DFT results

Ag₂CdSnSeSTe₂ (Cm)
functional: PET-MAD-S 1.6 (machine-learned potential)
average volume per atom: 29.9 A^3/atom

Ti₄PtCu (P4/mmm)
functional: PET-OMat-S (machine-learned potential)
G_H: 52.53 GPa
Hill Young's modulus E_H: 139.4 GPa
C11: 183.7 GPa
C12: 113.0 GPa
C13: 117.7 GPa
C33: 150.3 GPa

GeSn₆C (P3m1), (0001)-plane biaxial strain: +2.4%
functional: r²SCAN
remark: without LO-TO splitting
highest phonon wavenumber at q = 0 (without LO–TO splitting): 514 cm-1

CsIF₂ (P6₃/mmc)
functional: r²SCAN
remark: without LO-TO splitting
highest phonon wavenumber at q = 0 (without LO–TO splitting): 460 cm-1

Ta₂Ru₂NiCo₃ (C2/m)
functional: HISS+SOC
DOS within ~0.2 eV of E_F: 0.239 states/eV per atom

YMoN₃ (Pmc2₁)
functional: DFT-LDA
calculated band gap: 1.03 eV

TiCuAl₆ (P4/mmm)
functional: r²SCAN
enthalpy of formation: -0.19 eV atom⁻¹

CsRb₂MgI₅ (Immm)
functional: PET-OMat-S (machine-learned potential)
minimum optical phonon frequency ω_min at the Γ point (imaginary modes negative): 20.65 cm-1

LaNi₂As₂ (I4/mmm), (001) biaxial strain, ε_∥ = +1.5%, ε_⊥ = 0
functional: GGA-PBEsol
minimum optical phonon frequency ω_min at the Γ point (imaginary modes negative): -40.52 cm-1

Ti₂NP (R3m)
functional: GGA-PBEsol
(ρλ)_ab: 51.58 10⁻¹⁶ Ω m²
c-axis resistivity scaling figure of merit (ρ_0λ): 56.27 10⁻¹⁶ Ω m²
polycrystalline Poisson's ratio ν (Hill average): 0.217
longitudinal sound velocity v_l (polycrystalline): 9.086 km s⁻¹
shear sound speed (polycrystalline): 5.460 km s⁻¹
Debye temperature from elastic constants: 789.2 K

Ga2PbBr6 (R3), -4.5% biaxial strain in the (0001) plane
functional: HSE06+D3
minimum optical phonon frequency ω_min at the Γ point (imaginary modes negative): 17.75 cm-1

CuPt (P4/mmm)
functional: mBEEF
DOS within ~0.2 eV of E_F: 0.963 states/eV per atom
⟨v_F⟩: 4.089 10⁵ m/s

La₂Ru₃Co (R-3m)
functional: BLYP
DOS within ~0.2 eV of E_F: 1.106 states/eV per atom
DOS spin polarization near E_F: -38.39 %
maximum local spin moment: 0.914 μ_B

BaLaNi₂Bi₂ (P-3m1)
functional: HISS
minimum optical phonon frequency ω_min at the Γ point (imaginary modes negative): 56.04 cm-1

Bi₂SO₆ (Ccce)
functional: GGA-PBEsol
minimum optical phonon frequency ω_min at the Γ point (imaginary modes negative): 43.54 cm-1
average electronic part of the relative permittivity: 5.260
mean long-wavelength refractive index: 2.293

Zr₄AlC₂P (P-6m2)
functional: GGA-PBEsol
C33: 257.8 GPa
C44: 111.7 GPa
polycrystalline Poisson's ratio ν (Hill average): 0.230
longitudinal sound velocity v_l (polycrystalline): 6.994 km s⁻¹
shear sound speed (polycrystalline): 4.141 km s⁻¹
Debye temperature from elastic constants: 539.7 K

ordered Al₂Se₀.₅S₂.₅ (Cm)
functional: HSE06+D3(BJ)
remark: doubtful
electron effective mass m*: 0.38 m₀

InGa₂Sb₂P (Cmc2₁)
functional: B1WC
calculated band gap: 0.47 eV

Au₂Ag₈InSb (C2/m), pressurized to 10 GPa
functional: r2SCAN+D3(BJ)
calculated band gap: 0.00 eV

ordered GeS₀.₅Te₁.₅ (Cm)
functional: DFT-LDA
remark: doubtful: it includes the strain energy of another functional's geometry
enthalpy of formation: 0.04 eV atom⁻¹

Rb₂ZrCl₄Br₂ (I4/m)
functional: PET-OMat-S+D3(BJ) (machine-learned potential)
enthalpy of formation: -2.15 eV atom⁻¹

Bi₃AlSe₆ (R3m)
functional: HSE06+D3(BJ)
calculated band gap: 0.67 eV

YSc2AlN4 (R-3m), at 6 GPa
functional: HSE
calculated band gap: 1.08 eV

LaAlSeS (Pm), (001)-plane biaxial strain: +0.8%
functional: HSE
remark: without LO-TO splitting
highest phonon wavenumber at q = 0 (without LO–TO splitting): 329 cm-1